{"compound": "rhombohedral Ca2Pd3Si", "space_group": "R-3m", "system": "Ge_Si, Ge doping level: 25%", "method": "GGA-PBEsol", "density of states within about 0.4 eV of the Fermi level [states/eV per atom]": 0.370}
{"compound": "ZrNbW4", "space_group": "F-43m", "method": "DFT-LDA", "density of states within about 0.4 eV of the Fermi level [states/eV per atom]": 0.643}
{"compound": "InGa14Al9N15P9", "space_group": "P31m", "method": "OFR2", "density of states within about 0.4 eV of the Fermi level [states/eV per atom]": 0.066}
{"compound": "rhombohedral SrPt4Ga2Al", "space_group": "R-3m", "system": "Na_Sr, 1 of 4 replaced", "method": "r²SCAN", "density of states within about 0.4 eV of the Fermi level [states/eV per atom]": 0.348}
{"compound": "triclinic In5SnSe6", "space_group": "P-1", "system": "near configuration", "method": "r²SCAN+SOC", "density of states within about 0.4 eV of the Fermi level [states/eV per atom]": 0.084}
{"compound": "monoclinic RuRh2Pt6", "space_group": "C2/m", "system": "neutral V_Pt (next to 6 Pt, 5 Rh and 1 Ru), simulation box of 36 atoms", "method": "r²SCAN+D3(BJ)-ATM+SOC", "density of states within about 0.4 eV of the Fermi level [states/eV per atom]": 1.328}
{"compound": "Mg3IrCu2", "space_group": "P-3m1", "system": "Fe substituting for Cu (site 3 of 3), 1 in 12", "method": "DFT-LDA", "remark": "doubtful", "density of states within about 0.4 eV of the Fermi level [states/eV per atom]": 0.423}
{"compound": "tetragonal Ca2PtPd", "space_group": "P4/mmm", "method": "LDA (VWN)", "density of states within about 0.4 eV of the Fermi level [states/eV per atom]": 0.312}